1. CH2CHC on the Al-terminated (110) surface of D0₂₃ ZrAl3: rev-vdW-DF2 d(C_ads–Al_surf), shortest 1.97 Å, d(C_ads–Zr_surf), shortest 2.44 Å, d_max(C-C) within the adsorbate 1.48 Å, longest carbon-hydrogen bond length in the adsorbate 1.11 Å
2. CH3CHCH on the (101) face of Al/Cu-terminated θ-CuAl2: rev-vdW-DF2 d(C_ads–Al_surf), shortest 1.98 Å, d(C_ads–Cu_surf), shortest 2.18 Å, d(C–H) in the adsorbate 1.10 Å, d_max(C-C) within the adsorbate 1.50 Å